Simulation summary

Task: estimate the DFT-r2SCAN result for the a-HfO2/largely disordered AlIr interface, interfacial oxygen 4.5 nm⁻² (remark: a learned potential made the glass; this method failed its lab check).
Answer: effective gate work function φ_m,eff 4.324 eV

Task: estimate the DFT-r2SCAN result for CuTi on amorphous HfO2 (remark: a learned potential made the glass).
Answer: Φ_m,vac (separated metal slab) 3.559 eV and unrelaxed W_sep 3.405 J m-2